| Compound | Space group | Case | Method | Remark | Result |
|---|---|---|---|---|---|
| CHC(O)CHCC(C)CC(ads) on Ru(10-11) | - | - | rev-vdW-DF2 | - | net Bader charge on the adsorbate -2.17 e; work function change on adsorption (one adsorbate per 0.93 nm²) -0.35 eV; highest harmonic wavenumber of the adsorbate 3045 cm-1 |
| surface step Co(NO)(ads) → Co(ads) + NO(ads) on CoAl(110) with mixed Al/Co termination | - | - | rev-vdW-DF2 | this method puts whole depositions too far uphill; the program warned about an electronic state | reaction energy (each species adsorbed separately) -0.09 eV |
| gas-phase reaction CF3I → CF2I + F | - | - | CCSD(T)//PBE0-D3(BJ) | - | bond dissociation enthalpy at 298 K 497.7 kJ/mol |
| solid Mo(dmamp)2(NtBu)2 | - | molecular crystal, SG P-1, 2 f.u./primitive cell, hypothetical packing modeled on the W analog | r2SCAN+rVV10//rev-vdW-DF2 | the same calculation in rev-vdW-DF2 missed its lab check on differences between like compounds | static sublimation energy (no vibrations) 134.3 kJ/mol; sublimation enthalpy at 298 K (estimated as the static energy minus 2RT) 129.3 kJ/mol |
| hydrolytic Si–N scission mediated by aqueous H3PO4 in a Si(NHSiH3)(OH)2-NHSiH3 cluster representing silicon nitride | - | 1 M etchant, 3 more waters treated explicitly, associative channel | LC-ωPBE-D3(BJ)/SMD//B3LYP-D4 | this method missed its lab check; in ωB97M-V/SMD it lies below a neighboring minimum, so is no barrier from that side | Gibbs energy of the second transition state relative to the separated reactants (H transfer, 25 °C) 24.4 kJ/mol |
| Ru on Ni's site in amorphous Ni50Ta50 | - | mean over sites | PBEsol on r2SCAN geometries | not checked against measurements; a learned potential made the glass; only 2 sites gave a value | substitution energy (against bulk Ru and bulk Ni) 0.23 eV |
| the reaction Ru(PF3)4* → Ru(PF3)3* + PF3* on Al-terminated RuAl(100) | - | - | r2SCAN+rVV10//rev-vdW-DF2 | this method puts whole depositions too far uphill; an adsorbate has partly split | reaction energy (each species adsorbed separately) -1.96 eV |
| amorphous InGaZnO4 with a low mass density of 5.53 g cm⁻³ | - | O atom (bonded to 2 In and 1 Ga at 1.81 to 2.23 Å), quenched structure 5, no defects | HSE06 on r2SCAN geometries | such values missed their lab check; a learned potential made the glass | quadrupole coupling C_Q of ¹⁷O 5.60 MHz |
| gaseous YF2⁻ | - | singlet, anion of: yttrium difluoride | ωB97X-D3(BJ) | - | zero-point energy 0.072 eV |
| Bi-doped 3C-SiC (F-43m) with 3.7% of the Si sites substituted (1.8×10²¹ cm⁻³) | - | periodic neutral impurities, r2SCAN lattice of the undoped host, spin-orbit coupling neglected | LAK on r2SCAN geometries | the same calculation in HSE06 missed its lab check | calculated change in the band gap on doping (between the host-like band edges) -0.056 eV |
| a free-standing (112) film of 8 cation layers cut from tetragonal (P42/nmc) Hf0.5Zr0.5O2 | - | indexed on a 3.6 × 3.6 × 5.2 Å cell, Hf and Zr in alternate planes, with 3 × (O added as a peroxide) on each face per 37 Å² cell | PBEsol on r2SCAN+rVV10 geometries | not checked against measurements | energy of the crystal that it was cut from relative to the bulk monoclinic (P21/c) phase 106.6 meV per cation |
| CaRh2Ge2 | I4/mmm | (101) single crystal, transport along [010], fully diffuse surface scattering (p = 0) | r2SCAN + a Boltzmann size-effect model | not checked against measurements; its bulk resistivity comes from a calculation that missed its lab check | thin-film resistivity at 295 K (5 nm thick) 38.3 μΩ cm; thin-film resistivity at 295 K (10 nm thick) 27.6 μΩ cm; thin-film resistivity at 295 K (20 nm thick) 21.9 μΩ cm |
| HNEtMe adsorbed on bare cubic TaN(100), distorted | - | coverage 0.65 × 10¹⁴ cm⁻², molecular state | r2SCAN+rVV10 | the thin slab distorts; the surface is metastable, as it has a lower form | deformation energy of the surface 0.13 eV; deformation energy of the adsorbate 0.13 eV; interaction energy of the deformed adsorbate and surface -1.86 eV; nonlocal dispersion term of the adsorption energy -0.47 eV |
| Cu(CH3)* → Cu* + CH3* on the Cu(111) surface | - | - | harmonic transition-state theory on r2SCAN+rVV10//rev-vdW-DF2 | the same calculation in rev-vdW-DF2 missed its lab check on barriers | log10 of the forward rate constant in s⁻¹ (200 °C) 7.0; log10 of the forward rate constant in s⁻¹ (300 °C) 7.9; log10 of the forward rate constant in s⁻¹ (400 °C) 8.5; log10 of the backward rate constant in s⁻¹ (300 °C, per site at unit coverages) 9.6 |
| 1,2,4-triazole adsorbed on amorphous SiO2 with 4.1 Si-CH3 per nm² | - | coverage 0.69 × 10¹⁴ cm⁻², molecular state | RPBE-D3//r2SCAN+rVV10 | not checked against measurements; one small patch, and a learned potential made the glass | adsorption energy (negative if bound) -0.53 eV |
| reaction [Cu(OH)(H2O)](aq) ⇌ [Cu(OH)2]⁻(aq) + H⁺(aq) | - | - | r2SCAN-D4/SMD//B3LYP-D4 with no outer waters and a literature proton hydration energy | the same calculation in ωB97M-V/SMD missed its lab check; the method's mean absolute error on like measurements is 4.0 log units | pKa at 25 °C 8.7 |
| SiMe3(NMe2) adsorbed on bare monoclinic HfO2(-111) | - | coverage 0.76 × 10¹⁴ cm⁻², molecular state | ωB97M-V//r2SCAN+rVV10 | not checked against measurements | adsorption energy (negative if bound) -1.52 eV |
| acid dissociation [Zr(OH)3(H2O)3]⁺ ⇌ [Zr(OH)4(H2O)2] + H⁺ in water | - | - | LC-ωPBE-D3(BJ)/SMD//B3LYP-D4 with no outer waters and a literature proton hydration energy | the same calculation in ωB97M-V/SMD missed its lab check; the method's mean absolute error on like measurements is 4.1 log units | pKa at 25 °C 6.1 |
| splitting of AlH(CH3)Cl* into AlHCl* + CH3* on the mixed aluminum/scandium-terminated Al3Sc(111) surface | - | - | optB88-vdW//rev-vdW-DF2 | the same calculation in rev-vdW-DF2 missed its lab check | activation barrier from the adsorbed reactant 0.73 eV; energy of the transition state relative to the gas-phase reactant -0.99 eV |
| amorphous In-Ga-Zn oxide (In:Ga:Zn = 5:1:3) | - | O atom (bonded to 3 In and 1 Zn; 2.58 Å from the defect) at interstitial H (charge -1; as a hydroxyl; nearest metals Zn at 2.4 Å, Zn at 2.5 Å, In at 2.5 Å, In at 2.9 Å and In at 3.3 Å) | r²SCAN | not checked against measurements; a learned potential made the glass; it may ionize in a larger cell; metals trap two of the electrons, and in HSE06 such forms are almost never as stable as charge +1; includes a lasting rearrangement of the glass; without the cell's charged background, about 0.2 eV higher per unit of positive charge; with the core hole its sign may differ | initial-state O 1s binding-energy shift (relative to its element's mean in the defect-free film) -0.10 eV; initial-state O 1s binding-energy shift (relative to the same atom without the defect) 0.11 eV |
| Al (aluminium) | Fm-3m | pair of substitutional copper (replacing aluminum) and interstitial hydrogen atoms, cell with 108 lattice sites, defect–defect distance 4.40 Å, 1 bridging host atom, H 4-fold coordinated to Al | r²SCAN | - | shortest H-Al distance 1.84 Å |
| Mn substituting for Al at the Σ3 (111)[1-10] symmetric tilt grain boundary in CsCl-type RhAl | - | one solute atom per 0.61 nm² | PBEsol | not checked against measurements | segregation energy from a substitutional site in bulk RhAl (negative if bound) (most stable site) 0.02 eV |
| crystalline ZnCl2 | Pna21 | etch reaction ZnCl2(s) + N2H4(g) → ZnCl2(N2H4)(g) | r2SCAN+rVV10 | - | overall reaction energy per atom removed 0.52 eV |
| Σ3 (33-1)/(1 1 13)[1-10] ATGB in fcc Rh | - | - | r²SCAN | - | radius of the largest interstitial hole, to the nearest nucleus 2.07 Å |
| EI fragmentation SeCl + e⁻ → Cl⁺ + Se + 2e⁻ in the gas phase | - | - | CCSD(T)//ωB97X-D3(BJ) | not checked against measurements | thermochemical threshold energy at 0 K 15.50 eV |
| amorphous In-Ga oxide (In:Ga = 1:1) | - | In atom (neighbours O at 2.05, 2.05, 2.12, 2.19 and 2.20 Å; nearest metal Ga at 3.13 Å; 2.35 Å from the defect) at an O vacancy (charge +1; the missing O was bonded to 1 In and 2 Ga; nearest metals Ga at 1.8 Å, Ga at 1.9 Å, In at 2.3 Å, In at 3.5 Å and Ga at 3.6 Å) | LAK on r2SCAN geometries | not checked against measurements; a learned potential made the glass; the isotropic part lacks core polarization; this form is never the stable one in HSE06 | isotropic ¹¹⁵In hyperfine coupling -41.1 MHz; principal ¹¹⁵In hyperfine value (smallest in size) -35.2 MHz; principal ¹¹⁵In hyperfine value (middle in size) -43.5 MHz; principal ¹¹⁵In hyperfine value (largest in size) -44.6 MHz |
| the gas-phase ion-pair formation e⁻ + CHF2CHF2 → CHF2⁺ + CHF2⁻ + e⁻ | - | parent molecule: 1,1,2,2-tetrafluoroethane | ωB97M-V//ωB97X-D3(BJ) | not checked against measurements | thermochemical threshold energy at 0 K 11.87 eV |
| amorphous HfO2 film with TaN(001) top and bottom electrodes | - | Ta atom (bonded to 1 O at 2.15 Å and 5 N at 2.17 to 2.26 Å; in the electrode's outer plane) in a stack | r2SCAN ΔSCF | atoms' shifts narrowly missed their lab check; one small model of the interface | difference of the Ta 4f binding energy from that of gaseous TaF5 (the solid's counted from the Fermi level, and the gas's from the vacuum level) -11.72 eV; core-level Ta 4f binding-energy shift (relative to the mean line inside the electrode) 0.04 eV |
| an O vacancy near the interface of amorphous HfO2 on amorphous InGaZn4O7 | - | 0.6 Å into the amorphous InGaZn4O7 from interface 1, total charge 0, reaction: the O vacancy + H2 → 2 H on its cations | RPBE | one path at one site in one model; the H2 is bound to the site; not checked against measurements | energy of the transition state relative to the neutral site alone and H2 in the gas 1.93 eV |
| rs-MgO (16-f.u. supercell, 4 Mg replaced with Ba) | - | SG P1, 1 SQS cell, unstressed | r2SCAN+rVV10 | not checked against measurements; the rock-salt cell is probably only metastable; the rock-salt cell is partly reconstructed | effective coordination number of Mg 4.6; largest displacement of Mg from its ideal site 0.92 Å; largest displacement of O from its ideal site 1.06 Å |
| a-In–Ga–Zn–O with cation ratio In:Ga:Zn = 2:1:1 | - | In atom (with a share of the trapped electrons; neighbours O at 2.08, 2.09 and 2.17 Å; nearest metal Zn at 2.86 Å; 1.47 Å from the defect) at an O vacancy (charge 0; the missing O was bonded to 1 In, 1 Ga and 2 Zn; nearest metals In at 1.5 Å, Ga at 1.8 Å, Zn at 1.8 Å, Zn at 2.8 Å and Ga at 3.7 Å) | LAK on r2SCAN geometries | such values missed their lab check, which had only other elements; a learned potential made the glass | quadrupole coupling C_Q of ¹¹⁵In 287 MHz; field-gradient asymmetry η 0.53 |
| R-type MoS2 homobilayer switching from AbA BcB to AbA CaC stacking by interlayer sliding | - | P_⊥ = 0.5 GPa, sites bottom → top, anions uppercase | optB86b-vdW | not checked against measurements; sensitive to the choice of valence shells | energy of a shear domain wall (Frenkel-Kontorova model) 1.029 eV/nm; energy of a tensile domain wall (Frenkel-Kontorova model) 1.663 eV/nm; width of a tensile domain wall (Frenkel-Kontorova model) 5.81 nm |